1. Al/F co-substituted polar orthorhombic HfO₂, Al at 6.25% of the cation sublattice and F at 3.12% of the anion sublattice, stress-free, one quasi-random Hf30Al2O62F2 cell: HSE (remark: not checked against measurements) calculated energy band gap (counting any defect levels) 6.15 eV